First-principles data

We ran r2SCAN+rVV10 on a V_Si^{×} center in orthorhombic La5Si2P2 [Cmce] (in the silicon-rich limit) and found that its formation energy without structural relaxation is 2.93 eV.